DFT results

formula & case & method & remark & ¹⁷O C_Q [MHz] \\
\hline
low-density amorphous InGaZnO4 (4.75 g/cm³) & O atom (bonded to 2 In, 1 Ga and 1 Zn at 1.86 to 2.56 Å), defect-free, quenched sample 3 & r2SCAN with semicore states & such values missed their lab check; a learned potential made the glass; the sign means little, as η is near 1 & -3.06 \\